Simulation summary

The reaction [C2H3O2]* + Ru(PhEt)(Et-chd) → [C2H3O2]Ru(PhEt)* + Et-chd (Ru(PhEt)(Et-chd) = (1-ethyl-1,4-cyclohexadiene)(ethylbenzene)ruthenium) at a full inhibitor layer of acetic acid (bound by AcOH → C2H3O2* + ½ H2; 7.6 per nm²), less one molecule per cell, on clean Ru(0001) (1.57 nm² surface unit cell, gas-phase pressure of 10 Pa) was studied in transition-state theory on r2SCAN+rVV10 (remark: not checked against measurements; from a constrained structure, not a true saddle; with estimated vibrations), where its Arrhenius parameter Ea for the rate constant from the adsorbed state at 250 °C equals 2.23 eV, its log10 of the forward prefactor in s⁻¹ at 250 °C, with the adsorbed state as the initial state equals 15.0, its lg(k/s⁻¹) for the reaction starting from the adsorbed state, 250 °C equals -6.4 and its log10 of the reactive uptake coefficient at 250 °C equals -23.0.
The reaction N-H* + SiH(NMe2)3 → N-SiH(NMe2)2* + HNMe2 (SiH(NMe2)3 = tris(dimethylamino)silane) on amorphous Si3N4 with 4.3 NH2 and 4.3 NH per nm² (1.16 nm² cell, gas at 10 Pa) was studied in transition-state theory on rev-vdW-DF2//r2SCAN+rVV10 (remark: this method missed its lab check on sticking probabilities; its edge-sharing tetrahedra may be unusually reactive; one patch of a glass that a learned potential made; the adsorbed and transition states count from slightly different forms of the surface; the slab has a lower form), where its Arrhenius parameter Ea for the rate constant from the adsorbed state at 250 °C equals 1.12 eV and its lg(k/s⁻¹) for the reaction starting from the adsorbed state, 250 °C equals 0.7.
The reaction [C6H6N]* + HfI4 → I* + [C6H6N]HfI3 at a full inhibitor layer of aniline (bound by aniline + OH* → C6H6N* + H2O; 4.2 per nm²), less one molecule per cell, on a-HfO₂ slab with 6.7 surface OH per nm² (1.19 nm² surface unit cell, gas-phase pressure of 10 Pa) was studied in transition-state theory on rev-vdW-DF2//r2SCAN+rVV10 (remark: not checked against measurements; from a constrained structure, not a true saddle; one patch of a glass that a learned potential made; the constraint may raise the top; with estimated vibrations), where its Arrhenius parameter Ea for the rate constant from the adsorbed state at 250 °C equals 0.88 eV, its lg(k/s⁻¹) for the reaction starting from the adsorbed state, 250 °C equals 3.8 and its log10 of the reactive uptake coefficient at 250 °C equals -9.8.
Within transition-state theory on r2SCAN+rVV10, the reaction Hf(NMe2)4 → C8H23HfN4* + H* (by C-H scission; Hf(NMe2)4 = tetrakis(dimethylamido)hafnium) at a full inhibitor layer of iodoethane (bound by EtI → C2H5* + I*; 2.7 per nm²) on clean Cu(111) (1.48 nm² surface unit cell, gas-phase pressure of 10 Pa) (remark: not checked against measurements; the inhibitors move aside, over an unknown barrier; with estimated vibrations) is found to have an Arrhenius parameter Ea for the rate constant from the adsorbed state at 250 °C of 0.86 eV, a log10 of the forward prefactor in s⁻¹ at 250 °C, with the adsorbed state as the initial state of 9.9, a lg(k/s⁻¹) for the reaction starting from the adsorbed state, 250 °C of 1.6 and a log10 of the reactive uptake coefficient at 250 °C of -11.4.
Within transition-state theory on HSE06-D3(BJ)//r2SCAN+rVV10, the reaction acetone → acetone* (bound by its C and its O) on a-Al₂O₃ slab with 7.2 surface OH per nm² (1.11 nm² surface unit cell, gas-phase pressure of 10 Pa) (remark: r2SCAN+rVV10 missed its lab check on sticking probabilities; a lower path may exist; includes a surface proton's move; one patch of a glass that a learned potential made; the slab has a lower form) is found to have an Arrhenius parameter Ea for the rate constant from the adsorbed state at 250 °C of 1.15 eV, a lg(k/s⁻¹) for the reaction starting from the adsorbed state, 250 °C of 0.9 and a base-10 logarithm of the per-site forward rate in s⁻¹ at 250 °C, assuming no reverse reaction of -3.1.
The reaction PH3 → PH2* + H* (with the H going to the surface's N or O, opening one of the surface's Si-N bonds) on amorphous Si₂N₂O surface terminated with 1.7 NH₂, 3.4 OH and 3.4 NH groups per nm² (1.18 nm² surface unit cell, gas-phase pressure of 10 Pa) was studied in transition-state theory on r2SCAN+rVV10 (remark: this method missed its lab check on sticking probabilities; its edge-sharing tetrahedra may be unusually reactive; one patch of a glass that a learned potential made; the slab has a lower form), where its Arrhenius parameter Ea for the rate constant from the adsorbed state at 250 °C equals 1.89 eV, its log10 of the forward prefactor in s⁻¹ at 250 °C, with the adsorbed state as the initial state equals 11.2, its lg(k/s⁻¹) for the reaction starting from the adsorbed state, 250 °C equals -7.0, its log10(k_rev/s⁻¹) at 250 °C equals 0.2 and its base-10 logarithm of the per-site forward rate in s⁻¹ at 250 °C, assuming no reverse reaction equals -14.7.
Within transition-state theory on rev-vdW-DF2//r2SCAN+rVV10, the reaction Ru(EtCp)2 → C14H17Ru* + H* (by C-H scission; Ru(EtCp)2 = bis(ethylcyclopentadienyl)ruthenium) at a full inhibitor layer of acetylacetone (enol) (bound by Hacac → C5H7O2* + ½ H2; 2.7 per nm²) on clean W(110) (1.48 nm² surface unit cell, gas-phase pressure of 10 Pa) (remark: not checked against measurements; an unconfirmed saddle; with estimated vibrations) is found to have an Arrhenius parameter Ea for the rate constant from the adsorbed state at 250 °C of 1.67 eV, a lg(k/s⁻¹) for the reaction starting from the adsorbed state, 250 °C of -3.5, a log10(k_rev/s⁻¹) at 250 °C of 8.6 and a log10 of the reactive uptake coefficient at 250 °C of -16.3.
The reaction [C6H5N]H* + Hf(NMe2)4 → [C6H5N]Hf(NMe2)3* + HNMe2 (Hf(NMe2)4 = tetrakis(dimethylamido)hafnium) at a full inhibitor layer of aniline (bound by aniline + OH* → C6H6N* + H2O; 3.8 per nm²), less one molecule per cell, on disordered RuO2 layer on Ru(0001), with 3.8 OH per nm² (a model of ruthenium's native oxide) (1.57 nm² cell, gas at 10 Pa) was studied in transition-state theory on r2SCAN+rVV10 (remark: not checked against measurements; its electronic state is in doubt; one patch of a glass that a learned potential made; with estimated vibrations), where its Arrhenius parameter Ea for the rate constant from the adsorbed state at 250 °C equals 0.65 eV, its log10 of the forward prefactor in s⁻¹ at 250 °C, with the adsorbed state as the initial state equals 10.0, its lg(k/s⁻¹) for the reaction starting from the adsorbed state, 250 °C equals 3.8, its log10(k_rev/s⁻¹) at 250 °C equals 1.5 and its log10 of the reactive uptake coefficient at 250 °C equals -6.7.
Within transition-state theory on optB88-vdW//r2SCAN+rVV10, the reaction O-H* + SiMe2(NMe2)2 → O-SiMe2(NMe2)* + HNMe2 (SiMe2(NMe2)2 = bis(dimethylamino)dimethylsilane) on methylated a-SiO₂ representing SiOCH, with surface densities of 2.8 nm⁻² for Si-CH₃ and 1.4 nm⁻² for OH (1.45 nm² surface unit cell, gas-phase pressure of 10 Pa) (remark: r2SCAN+rVV10 missed its lab check on sticking probabilities; one patch of a glass that a learned potential made; the slab may have a lower form) is found to have an Arrhenius parameter Ea for the rate constant from the adsorbed state at 250 °C of 0.60 eV, a lg(k/s⁻¹) for the reaction starting from the adsorbed state, 250 °C of 5.3, a log10(k_rev/s⁻¹) at 250 °C of -0.9 and a log10 of the reactive uptake coefficient at 250 °C of -3.3.
Within transition-state theory on r2SCAN+rVV10, the reaction Ru(PhEt)(Et-chd) → Ru(PhEt)* + Et-chd* (Ru(PhEt)(Et-chd) = (1-ethyl-1,4-cyclohexadiene)(ethylbenzene)ruthenium) at a full inhibitor layer of pyridine (bound by pyridine → C5H4N* + ½ H2; 4.5 per nm²), less one molecule per cell, on TiN(100) (clean surface) (1.78 nm² surface unit cell, gas-phase pressure of 10 Pa) (remark: not checked against measurements; from a constrained structure, not a true saddle; its electronic state is in doubt; with estimated vibrations) is found to have an Arrhenius parameter Ea for the rate constant from the adsorbed state at 250 °C of 4.40 eV, a log10 of the forward prefactor in s⁻¹ at 250 °C, with the adsorbed state as the initial state of 13.9 and a lg(k/s⁻¹) for the reaction starting from the adsorbed state, 250 °C of -28.5.
Within transition-state theory on ωB97M-V//r2SCAN+rVV10, the reaction Si2H6 → SiH2(SiH3)* + H* (opening one of the surface's Si-Ge bonds) on Si0.5Ge0.5(100)-(2×1), with one H on each dimer atom (1.22 nm² cell, gas at 10 Pa) (remark: r2SCAN+rVV10 missed its lab check on sticking probabilities; one random arrangement of the alloy; with estimated vibrations) is found to have an Arrhenius parameter Ea for the rate constant from the adsorbed state at 250 °C of 2.19 eV, a lg(k/s⁻¹) for the reaction starting from the adsorbed state, 250 °C of -8.3, a log10(k_rev/s⁻¹) at 250 °C of -8.3 and a log10 of the reactive uptake coefficient at 250 °C of -20.1.
The reaction O-H* + Ru(tmm)(CO)3 → O-Ru(CO)3(tmm·H)* (Ru(tmm)(CO)3 = tricarbonyl(trimethylenemethane)ruthenium) at a full inhibitor layer of 3-hexyne (bound by hexyne + H* → C6H11*; 2.8 per nm²), less one molecule per cell, on OH-covered Cu₂O(100) (5.6 bridging OH per nm²), a model for native Cu oxide (1.43 nm² surface unit cell, gas-phase pressure of 10 Pa) was studied in transition-state theory on HSE06-D3(BJ)//r2SCAN+rVV10 (remark: not checked against measurements; with estimated vibrations), where its Arrhenius parameter Ea for the rate constant from the adsorbed state at 250 °C equals 1.85 eV, its lg(k/s⁻¹) for the reaction starting from the adsorbed state, 250 °C equals -5.0, its log10(k_rev/s⁻¹) at 250 °C equals 8.2 and its base-10 logarithm of the per-site forward rate in s⁻¹ at 250 °C, assuming no reverse reaction equals -10.8.
Within transition-state theory on optB88-vdW//r2SCAN+rVV10, the reaction Mo(NtBu)2(NMe2)2 → Mo(NtBu)2(NMe2)* + NMe2* (Mo(NtBu)2(NMe2)2 = bis(tert-butylimido)bis(dimethylamido)molybdenum) at a full inhibitor layer of butanethiol (bound by BuSH → C4H9S* + ½ H2; 5.9 per nm²), less one molecule per cell, on clean Mo(110) (1.54 nm² surface unit cell, gas-phase pressure of 10 Pa) (remark: not checked against measurements; a structure isn't fully relaxed; a surface atom is drawn up, over an unknown barrier; from a constrained structure, not a true saddle; its electronic state is in doubt; with estimated vibrations) is found to have an Arrhenius parameter Ea for the rate constant from the adsorbed state at 250 °C of 5.99 eV, a lg(k/s⁻¹) for the reaction starting from the adsorbed state, 250 °C of -49.2 and a log10 of the reactive uptake coefficient at 250 °C of -60.1.
Within transition-state theory on r2SCAN+rVV10, the reaction O-H* + MoCl5 → O-MoCl4* + HCl at a full inhibitor layer of (dimethylamino)trimethylsilane (bound by SiMe3(NMe2) + H* → SiC3H9* + C2H7N; 3.9 per nm²), less one molecule per cell, on a-Ta₂O₅ slab with 4.7 surface OH per nm² (1.27 nm² surface unit cell, gas-phase pressure of 10 Pa) (remark: not checked against measurements; from a constrained structure, not a true saddle; one patch of a glass that a learned potential made; the slab has a lower form; the true top may be higher; with estimated vibrations) is found to have an Arrhenius parameter Ea for the rate constant from the adsorbed state at 400 °C of 1.32 eV, a log10 of the forward prefactor in s⁻¹ at 400 °C, with the adsorbed state as the initial state of 12.4, a lg(k/s⁻¹) for the reaction starting from the adsorbed state, 400 °C of 2.5 and a log10 of the reactive uptake coefficient at 400 °C of -11.2.